We ran rev-vdW-DF2 on solid Er2(OtBu)2(C5H5)4 (crystal of discrete molecules packed in P21/c, 2 f.u. in the primitive cell) and found that its mean Er-O bond length is 2.246 Å, its mean Er-C bond length is 2.665 Å, its mean bridged Er-Er distance is 3.461 Å, its shortest intermolecular C-H contact is 2.68 Å, its shortest intermolecular C-C contact is 3.29 Å and its shortest intermolecular H-H contact is 2.21 Å.